Within r2SCAN on r2SCAN+rVV10 geometries, an F atom (bonded to C; F-C 1.38 Å; one of 3 alike) of intact adsorbed hexafluoroacetylacetone (enol) on pristine Mo(110) (adsorbed at a surface density of 0.89 × 10¹⁴ per cm²) is found to have a ground-state Bader charge of F of -0.69 e, a final-state Bader charge of F, including the core-hole charge of 0.00 e, a Bader electrons gained by the adsorbate upon core-hole creation (overestimates the charge transfer) of 0.45 and a spread of the F 1s initial-state shifts across like atoms (highest minus lowest) of 0.20 eV.
an extra N atom in amorphous Ta36Si14N50 (in one cell, at the most stable site, with nearby atoms Si 1.76, Ta 2.03, Ta 2.10, Ta 2.25 Å away, without zero-point energy) was studied in RPBE on rescaled r2SCAN geometries (remark: not checked against measurements; the glass itself settled at a site, which makes this unsure; a learned potential made the glass), where its solution energy per atom at the energetically most favourable site, relative to N2(g) equals -1.09 eV.
the reaction RhF* + H* → Rh* + HF* on Si-terminated MnP-type RhSi(011) (axes b < a < c) was studied in optB88-vdW//rev-vdW-DF2 (remark: the same calculation in rev-vdW-DF2 missed its lab check; a bond is so stretched that an adsorbate may be little more than its pieces; the saddle is only one stage's, and another may be higher; the barrier may be far too high, as the path may not begin at the reactant's lowest pose; the path may not begin at the reactant's pose; DFT didn't follow the whole path), where its E_act vs. separately adsorbed reactants equals 1.11 eV.
Within DFT (r2SCAN), a C atom occupying a Si lattice site adjacent to an O vacancy in alpha-quartz SiO2 [P3_221] (most stable geometry for each charge state) (remark: depends on the cell's size; not checked against measurements) is found to have a relaxation volume for q = -1, E_F at the VBM of -19.7 Å^3 and a defect relaxation volume in charge state -1 at E_F = E_CBM of -34.6 Å^3.